{"compound": "Eu₄P₂I₃", "space_group": "No. 164", "method": "r2SCAN+rVV10", "average Bader charge of Eu [e]": 1.48, "average Bader charge of P [e]": -1.85, "average Bader charge of I [e]": -0.73}
{"compound": "Sr2YPtO6", "space_group": "Fm-3m", "method": "DFT-r2SCAN", "average Bader charge of Sr [e]": 1.65, "average Bader charge of Y [e]": 2.18, "average Bader charge of Pt [e]": 1.88, "average Bader charge of O [e]": -1.23}
{"compound": "RuRh₃Ga₄", "space_group": "No. 123", "method": "DFT-r2SCAN", "average Bader charge of Ru [e]": -0.60, "average Bader charge of Rh [e]": -0.68, "average Bader charge of Ga [e]": 0.66}
{"compound": "barium bismuth oxide (BaBiO₃)", "space_group": "No. 221", "method": "DFT-r2SCAN", "average Bader charge of Ba [e]": 1.62, "average Bader charge of Bi [e]": 2.24, "average Bader charge of O [e]": -1.28}
{"compound": "Cs₄Th₂(P₂S₆)₃", "space_group": "No. 2", "method": "r2SCAN+rVV10", "average Bader charge of Cs [e]": 0.84, "average Bader charge of Th [e]": 2.39, "average Bader charge of P [e]": 1.38, "average Bader charge of S [e]": -0.91}
{"compound": "Cs₂NaGaF₆", "space_group": "No. 166", "method": "DFT-r2SCAN", "average Bader charge of Cs [e]": 0.92, "average Bader charge of Na [e]": 0.90, "average Bader charge of Ga [e]": 2.17, "average Bader charge of F [e]": -0.82}
{"compound": "Ba₂MgAg₃Sb₄", "space_group": "No. 115", "method": "r2SCAN+rVV10", "average Bader charge of Ba [e]": 1.32, "average Bader charge of Mg [e]": 1.55, "average Bader charge of Ag [e]": -0.26, "average Bader charge of Sb [e]": -0.85}
{"compound": "Ba₃CaZn₃", "space_group": "No. 63", "method": "DFT-r2SCAN", "average Bader charge of Ba [e]": 0.96, "average Bader charge of Ca [e]": 1.09, "average Bader charge of Zn [e]": -1.32}